Simulation summary

formula, space group, system, observed, method, calculated smallest direct gap [eV]
cadmium mercury beryllium telluride CdHgBeTe3, "P3m1, #156", -, -, HSE06@PBE, 1.067
Nb2O5 (niobia), "Pmmn, #59", "(010)-oriented surface, 12.9 Å thick", "bulk Nb2O5 (orthorhombic, Pbam): band gap 3.5 eV", GGA-PBEsol, 2.274